A (110)-oriented surface of cubic Fr2KAlCl6 in Fm-3m (11.2 Å thick film) was studied in N12-SX, where its calculated Eg^dir equals 5.165 eV.
monoclinic TlAuI6 in C2/m was studied in r²SCAN, where its calculated Eg^dir equals 1.262 eV.
A (100)-oriented surface of orthorhombic BaCaSi in Pnma (4.2 Å thick film) was studied in HISS+SOC, where its calculated Eg^dir equals 0.799 eV.
Within LDA, a two-dimensional structure of trigonal InGeTe3 in P-31m (4 ML) is found to have a calculated Eg^dir of 0.446 eV.
The (11-20) surface of SrCu2Se2 in P-3m1 (8.2 Å film) was studied in TASK, where its calculated Eg^dir equals 2.021 eV.
Within GGA-PBEsol, rhombohedral calcium metagermanate (CaGeO3) in R-3 is found to have a calculated Eg^dir of 4.313 eV.
monoclinic Hf2S2SeTe in Pm was studied in r²SCAN (remark: doubtful: the gap is so narrow that the bands may be crossed or inverted), where its calculated Eg^dir equals 0.313 eV.
Within r2SCAN+D3(BJ)-ATM+SOC, SrTiO3 in R-3 is found to have a calculated Eg^dir of 4.172 eV. When SrTiO3 (cubic perovskite) is measured, the smallest direct gap is 3.75 eV (298 K, Gamma-Gamma).